Computed values

BiSbTe3, 2D form, both in-plane lattice constants changed by +1.6%
functional: PBEsol+D3
energy relative to the unstrained cell: 3.583 meV/atom
mean in-plane stress, positive in tension: 1.212 N/m

B4Ir6LaLu (P6/mmm), +1.5% uniaxial strain parallel to [0001]
functional: GGA-PBE
remark: doubtful
energy relative to the unstrained cell: 2.427 meV/atom

MgSSeZn (P3m1), +2% biaxial (0001) strain at constant perpendicular cell length
functional: MACE-MPA-0 (machine-learned potential)
energy relative to the unstrained cell: 7.126 meV/atom
mean in-plane stress, positive in tension: 2.317 GPa

MnAlO3 (P-1), -1.2% biaxial strain in the (001) plane
functional: MACE-MPA-0 (machine-learned potential)
energy relative to the unstrained cell: 3.360 meV/atom
mean in-plane stress, positive in tension: -4.541 GPa

Nb3S4Se4Ta (P3m1), (0001)-plane biaxial strain: +2.4%
functional: PBE+D3(BJ)
energy relative to the unstrained cell: 14.50 meV/atom
mean in-plane stress, positive in tension: 4.774 GPa

MgZn3O4 (Pmm2), -3% biaxial strain in the (001) plane
functional: PET-OMat-S (machine-learned potential)
energy relative to the unstrained cell: 8.204 meV/atom
mean in-plane stress, positive in tension: -3.667 GPa

Co2Si2Zr (I4/mmm), -3% biaxial (110) strain at constant perpendicular cell length
functional: SevenNet-l3i5 (machine-learned potential)
energy relative to the unstrained cell: 36.04 meV/atom
mean in-plane stress, positive in tension: -15.22 GPa

B2NP (Cm), +2.4% uniaxial strain along [001], other dimensions held
functional: SevenNet-0+D3(BJ) (machine-learned potential)
energy relative to the unstrained cell: 5.792 meV/atom
uniaxial stress, positive in tension: 8.438 GPa

Cd6SeTe5 (P31m), (0001)-plane biaxial strain: +2.4%
functional: bond-order (force field)
energy relative to the unstrained cell: 8.615 meV/atom
mean in-plane stress, positive in tension: 1.717 GPa

BaCaTi2O6 (Fm-3m), +2.4% biaxial strain in the (001) plane, other dimensions held
functional: rigid-ion Morse (force field)
energy relative to the unstrained cell: 15.20 meV/atom
mean in-plane stress, positive in tension: 7.814 GPa

Ge2Si5Sn3 (R3m), (0001)-plane biaxial strain: -4.5%
functional: GGA-PBEsol
remark: doubtful
energy relative to the unstrained cell: 37.26 meV/atom

CdS2Zn (P3m1), +2.4% biaxial (10-10) strain at constant perpendicular cell length
functional: Stillinger-Weber (force field)
energy relative to the unstrained cell: 13.16 meV/atom
mean in-plane stress, positive in tension: 3.672 GPa

Cd3S4Zn (P-43m), (001)-plane biaxial strain: +1%
functional: GGA-PBEsol
energy relative to the unstrained cell: 0.813 meV/atom
mean in-plane stress, positive in tension: 0.560 GPa

Cu2O10Se2Tl (C2/m), (001)-plane biaxial strain: -3%
functional: SevenNet-0 (machine-learned potential)
remark: doubtful: it relaxed to a cell whose proportions differ from the given one's by over 8%
energy relative to the unstrained cell: 3.961 meV/atom
mean in-plane stress, positive in tension: -1.275 GPa

MgCdTe2 (P-4m2), -1.6% uniaxial strain along [001]
functional: GGA-PBEsol
energy relative to the unstrained cell: 0.580 meV/atom
uniaxial stress, positive in tension: -0.333 GPa

As2In3P (Pmm2), +2% biaxial (001) strain at constant perpendicular cell length
functional: GGA-PBEsol
energy relative to the unstrained cell: 8.321 meV/atom
mean in-plane stress, positive in tension: 2.346 GPa

In6AlPAs6 (Cm), +2% biaxial strain in the (010) plane, other dimensions held
functional: SevenNet-0+D3(BJ) (machine-learned potential)
energy relative to the unstrained cell: 7.712 meV/atom
mean in-plane stress, positive in tension: 2.166 GPa

BaCCd2Se (P3m1), +2% biaxial (0001) strain at constant perpendicular cell length
functional: PET-MAD-S 1.6+D3(BJ) (machine-learned potential)
energy relative to the unstrained cell: 7.186 meV/atom
mean in-plane stress, positive in tension: 2.357 GPa

WMoS4 (P-6m2), -3% biaxial strain in the (0001) plane
functional: GFN1-xTB (tight binding)
remark: doubtful: it relaxed to a cell whose proportions differ from the given one's by over 8%
energy relative to the unstrained cell: 22.04 meV/atom
mean in-plane stress, positive in tension: -7.164 GPa

Al2SSe (P-6m2), (0001)-plane biaxial strain: -2.25%
functional: vdW-DF
energy relative to the unstrained cell: 9.533 meV/atom
mean in-plane stress, positive in tension: -2.747 GPa

MgO2Zn (R3m), (0001)-plane biaxial strain: -1.2%
functional: r²SCAN
energy relative to the unstrained cell: 2.878 meV/atom
mean in-plane stress, positive in tension: -3.284 GPa

cotunnite HfO2 (Pnma), -0.75% biaxial strain in the (100) plane
functional: PET-MAD-S 1.6 (machine-learned potential)
energy relative to the unstrained cell: 1.479 meV/atom
mean in-plane stress, positive in tension: -3.291 GPa

CoGa5Ti (P4/mmm), +2% [001] uniaxial strain, lateral dimensions fixed
functional: PET-OMAD-S (machine-learned potential)
energy relative to the unstrained cell: 2.713 meV/atom
uniaxial stress, positive in tension: 2.807 GPa

Co6Ge5SiZr (P6mm), (0001)-plane biaxial strain: +1.5%
functional: LAK
energy relative to the unstrained cell: 5.839 meV/atom
mean in-plane stress, positive in tension: 4.471 GPa